{"formula": "4H-SiC", "sg": "P63mc", "case": "S on C's site next to interstitial O, in its lowest form at each charge", "xc": "hybrid DFT (HSE06)", "remark": "not checked against measurements", "Ω_rel at q = 0 [Å³]": 17.7, "slope of the defect formation energy versus biaxial strain in the (001) plane (tensile positive) for charge state 0 [meV/%]": -473, "strain sensitivity of the defect formation energy under [100] uniaxial tensile stress, signed minimum over orientations (q = 0) [meV/%]": -201, "strain sensitivity of the defect formation energy under [100] uniaxial tensile stress, signed maximum over orientations (q = 0) [meV/%]": -160}
{"formula": "o-HfO2", "sg": "Pca21, orthorhombic", "case": "Ti_Hf-H_i pair, in its lowest form at each charge", "xc": "hybrid DFT (HSE06)", "remark": "not checked against measurements", "defect relaxation volume in charge state -2 at EF = E_VBM [Å³]": 3.1, "relaxation volume in charge state -2 with the Fermi level at the conduction band minimum [Å³]": 0.2}
{"formula": "CuAl2", "sg": "I4/mcm", "case": "interstitial F next to a vacancy of Cu, in a hole beside the vacant site", "xc": "DFT (r2SCAN)", "remark": "another form has nearly the same energy", "relaxation volume in a 192-site supercell [Å³]": 7.2, "shortest defect–Al distance [angstrom]": 1.77, "F–vacancy-centre distance [angstrom]": 3.21}
{"formula": "hexagonal La2O3", "case": "N_O-Zr_La pair, in its lowest form at each charge", "xc": "DFT (r2SCAN)", "remark": "not checked against measurements", "Ω_rel at q = 0 [Å³]": -3.8, "slope of the defect formation energy versus biaxial strain in the (001) plane (tensile positive) for charge state 0 [meV/%]": 77, "strain coefficient of the formation energy for uniaxial stress along [100], tension positive, charge state q = 0 [meV/%]": 15}
{"formula": "sinoite (Si2N2O)", "case": "N_O-O_N pair, in its lowest form at each charge", "xc": "hybrid DFT (HSE06)", "remark": "not checked against measurements", "Ω_rel at q = 0 [Å³]": -0.5, "slope of the defect formation energy versus biaxial strain in the (001) plane (tensile positive) for charge state 0 [meV/%]": -42, "strain coefficient of the formation energy for uniaxial stress along [100], tension positive, charge state q = 0 [meV/%]": -63}
{"formula": "ZB GaAs", "case": "Br_i, in the lowest form on its migration path", "xc": "DFT (r2SCAN)", "remark": "this method missed its lab check", "defect relaxation volume in charge state +1 at EF = E_VBM [Å³]": 31.8, "relaxation volume in charge state +1 with the Fermi level at the conduction band minimum [Å³]": 49.5}
{"formula": "cubic BN", "case": "Ag_i, in the lowest form on its migration path", "xc": "hybrid DFT (HSE06)", "remark": "not checked against measurements", "Ω_rel at q = 0 [Å³]": 23.9}
{"formula": "diamond cubic Si", "case": "B_Si-Se_Si pair, in its lowest form at each charge", "xc": "DFT (r2SCAN)", "Ω_rel at q = 0 [Å³]": -10.8, "slope of the defect formation energy versus biaxial strain in the (001) plane (tensile positive) for charge state 0 [meV/%]": 83, "strain sensitivity of the defect formation energy under [110] uniaxial tensile stress, signed minimum over orientations (q = 0) [meV/%]": 25, "strain sensitivity of the defect formation energy under [110] uniaxial tensile stress, signed maximum over orientations (q = 0) [meV/%]": 53}
{"formula": "monoclinic Ga2O3", "case": "Be_Ga-H_i pair, in its lowest form at each charge", "xc": "DD-r2SCAN", "remark": "not checked against measurements", "Ω_rel at q = 0 [Å³]": -5.9, "slope of the defect formation energy versus biaxial strain in the (001) plane (tensile positive) for charge state 0 [meV/%]": 113, "strain coefficient of the formation energy for uniaxial stress along [100], tension positive, charge state q = 0 [meV/%]": 1}
{"formula": "monoclinic ZrO2", "case": "Cl_O-Ta_Zr pair, in its lowest form at each charge", "xc": "hybrid DFT (HSE06)", "remark": "not checked against measurements", "Ω_rel at q = 0 [Å³]": 3.5}
{"formula": "sphalerite (ZnS)", "case": "Cl_i, in the lowest form on its migration path", "xc": "hybrid DFT (HSE06)", "remark": "a rival form or path lies close; not checked against measurements", "defect relaxation volume in charge state +1 at EF = E_VBM [Å³]": 30.3, "relaxation volume in charge state +1 with the Fermi level at the conduction band minimum [Å³]": 40.4}
{"formula": "CaF2", "sg": "Fm-3m, cubic", "case": "O_F-Va_F pair, in its lowest form at each charge", "xc": "DFT (r2SCAN)", "remark": "not checked against measurements", "defect relaxation volume in charge state +1 at EF = E_VBM [Å³]": 2.8, "relaxation volume in charge state +1 with the Fermi level at the conduction band minimum [Å³]": 13.6}
{"formula": "zincite (ZnO)", "case": "Se_O, in its lowest form at each charge", "xc": "hybrid DFT (HSE06)", "remark": "not checked against measurements", "defect relaxation volume in charge state +2 at EF = E_VBM [Å³]": 22.4, "relaxation volume in charge state +2 with the Fermi level at the conduction band minimum [Å³]": 27.6, "dE_f/dε_∥ ((001) biaxial strain, tension positive, charge state +2, EF = E_VBM) [meV/%]": -284, "strain derivative of the defect formation energy for uniaxial stress along [100] (tensile strain positive), charge state +2, EF at the VBM, minimum over defect orientations [meV/%]": -93, "upper limit over orientations of the formation energy vs. tensile strain slope, uniaxial stress along [100], charge +2, Fermi energy at the valence band edge [meV/%]": -74}
{"formula": "quartz-type GeO2", "case": "F_O-Y_Ge pair, in its lowest form at each charge", "xc": "DFT (r2SCAN)", "remark": "not checked against measurements", "defect relaxation volume in charge state -2 at EF = E_VBM [Å³]": 22.4, "relaxation volume in charge state -2 with the Fermi level at the conduction band minimum [Å³]": 9.1, "dE_f/dε_∥ ((001) biaxial strain, tension positive, charge state -2, EF = E_VBM) [meV/%]": -110, "strain derivative of the defect formation energy for uniaxial stress along [100] (tensile strain positive), charge state -2, EF at the VBM, minimum over defect orientations [meV/%]": -65, "upper limit over orientations of the formation energy vs. tensile strain slope, uniaxial stress along [100], charge -2, Fermi energy at the valence band edge [meV/%]": -6}
{"formula": "Al8Mo3", "sg": "C2/m, monoclinic", "case": "O_i-Va_Al pair, vacancy on the 4i Al site whose nearest neighbor is Al at 2.68 Å, cell with β = 101°", "xc": "DFT (r2SCAN)", "relaxation volume in a 220-site supercell [Å³]": -1.3, "shortest defect–Al distance [angstrom]": 1.89, "O–vacancy-centre distance [angstrom]": 1.89}
{"formula": "NbB2", "sg": "P6/mmm", "case": "interstitial Cl, another low site, Cl next to 2 B, 1.11 Å from the nearest ideal B site", "xc": "DFT (r2SCAN)", "remark": "the real crystal is probably full of vacancies, unlike this ideal one; rough, from a coarse k-mesh", "V_rel [Å³]": 25.6}
{"formula": "wurtzite BeO", "sg": "P63mc, hexagonal", "case": "Cr_i, in the lowest form on its migration path", "xc": "DFT (PBEsol)", "remark": "a rival form or path lies close; not checked against measurements", "defect relaxation volume in charge state +3 at EF = E_VBM [Å³]": 18.8, "relaxation volume in charge state +3 with the Fermi level at the conduction band minimum [Å³]": 41.9}
{"formula": "zinc-blende SiGe", "sg": "F-43m", "case": "P on Si's site next to a vacancy of Si, an ordered alloy, in its lowest form at each charge", "xc": "hybrid DFT (HSE06)", "remark": "the spin is unsure; not checked against measurements", "Ω_rel at q = 0 [Å³]": -17.4, "minimum dE_f/dε over defect orientations for biaxial tensile strain in the (001) plane, charge state 0 [meV/%]": 37, "largest (most positive or least negative) strain derivative of the formation energy among defect orientations, (001) biaxial tension, q = 0 [meV/%]": 231, "strain sensitivity of the defect formation energy under [110] uniaxial tensile stress, signed minimum over orientations (q = 0) [meV/%]": -16, "strain sensitivity of the defect formation energy under [110] uniaxial tensile stress, signed maximum over orientations (q = 0) [meV/%]": 174}
{"formula": "ZrB2", "sg": "P6/mmm, hexagonal", "case": "bound C–vacancy pair, with the vacancy on the B site,, C next to 3 B", "xc": "DFT (r2SCAN)", "remark": "rough, from a coarse k-mesh", "V_rel [Å³]": -2.6}
{"formula": "Cu2O", "sg": "Pn-3m", "case": "Cl on O's site next to a vacancy of O, in its lowest form at each charge", "xc": "hybrid DFT (HSE06)", "remark": "not checked against measurements", "defect relaxation volume in charge state -1 at EF = E_VBM [Å³]": -9.8, "relaxation volume in charge state -1 with the Fermi level at the conduction band minimum [Å³]": -13.6, "biaxial strain coefficient of the defect formation energy ((001) plane, tensile positive), lowest value over all orientations, charge state -1, Fermi energy at the valence-band edge [meV/%]": 9, "biaxial strain coefficient of the defect formation energy ((001) plane, tensile positive), highest value over all orientations, charge state -1, Fermi energy at the valence-band edge [meV/%]": 46, "strain derivative of the defect formation energy for uniaxial stress along [110] (tensile strain positive), charge state -1, EF at the VBM, minimum over defect orientations [meV/%]": -44, "upper limit over orientations of the formation energy vs. tensile strain slope, uniaxial stress along [110], charge -1, Fermi energy at the valence band edge [meV/%]": 75}
{"formula": "hexagonal GaN", "case": "Fe_Ga-F_i pair, in its lowest form at each charge", "xc": "DD-r2SCAN", "remark": "not checked against measurements", "defect relaxation volume in charge state -1 at EF = E_VBM [Å³]": 9.3, "relaxation volume in charge state -1 with the Fermi level at the conduction band minimum [Å³]": 3.3, "dE_f/dε_∥ ((001) biaxial strain, tension positive, charge state -1, EF = E_VBM) [meV/%]": -158, "strain derivative of the defect formation energy for uniaxial stress along [100] (tensile strain positive), charge state -1, EF at the VBM, minimum over defect orientations [meV/%]": -54, "upper limit over orientations of the formation energy vs. tensile strain slope, uniaxial stress along [100], charge -1, Fermi energy at the valence band edge [meV/%]": -51}
{"formula": "low quartz (SiO2)", "case": "As_Si-Mg_Si pair, in its lowest form at each charge", "xc": "HSEsol", "remark": "not checked against measurements", "Ω_rel at q = 0 [Å³]": 21.3}
{"formula": "w-AlN", "case": "Zn_Al-Va_Al pair, in its lowest form at each charge", "xc": "DFT (r2SCAN)", "remark": "the spin is unsure; not checked against measurements", "defect relaxation volume in charge state -1 at EF = E_VBM [Å³]": 7.3, "relaxation volume in charge state -1 with the Fermi level at the conduction band minimum [Å³]": 0.5, "dE_f/dε_∥ ((001) biaxial strain, tension positive, charge state -1, EF = E_VBM) [meV/%]": -248, "strain derivative of the defect formation energy for uniaxial stress along [100] (tensile strain positive), charge state -1, EF at the VBM, minimum over defect orientations [meV/%]": -91, "upper limit over orientations of the formation energy vs. tensile strain slope, uniaxial stress along [100], charge -1, Fermi energy at the valence band edge [meV/%]": -87}
{"formula": "Nb4N3", "sg": "I4/mmm, tetragonal", "case": "interstitial B (B_i) diffusion, on the way B takes a site of N and pushes that atom out, at the highest saddle for diffusion within the (001) plane, B next to 6 Nb, host N displaced off the lattice sites", "xc": "DFT (r2SCAN)", "remark": "rough, from a coarse k-mesh", "V_rel [Å³]": 9.6}